Computed values

RPBE predicts that an isolated Cu adatom on Co(0001) whose top layer contains Ir at a fraction of 1/4 (remark: the added element's arrangement is assumed) has a nearest-neighbor Co distance at the saddle point of the minimum-barrier hop of 2.39 angstrom, a h$_{TS}$ of the easiest hop (zero at the clean surface's outermost atom) of 2.01 angstrom, a Bader charge at the transition state of the lowest-barrier hop of 0.13 e and an abs(m$_{s}$) of the adatom from Hirshfeld partitioning, saddle point of the lowest-barrier hop of 0.08 μB.